Calculated properties

formula & symmetry & experiment & method & remark & result \\
\hline
perovskite TaSrNO2 & - & - & DFT-PBEsol & - & Voigt–Reuss–Hill shear modulus 127.4 GPa; polycrystalline Young's modulus (Hill) 312.8 GPa; energy relative to the C2/m phase 19.51 meV per atom; Poisson's ratio (Voigt–Reuss–Hill average) 0.227; polycrystalline longitudinal sound velocity 6.645 km/s \\
paraelectric LiNbO3 & R-3c & LiNbO3 (hexagonal, R3c): formation enthalpy = -2.8299 eV/atom (298 K) & DFT-PBE & doubtful: it includes the strain energy of another functional's geometry & formation enthalpy -2.52 eV atom⁻¹ \\
Tl3CrF6 & Fm-3m & - & PBE+U & - & net spin moment 0.30 μB per atom \\
SnGe5N8 & Pm & - & DFT-PBE & - & average electron effective mass 0.23 m_0 \\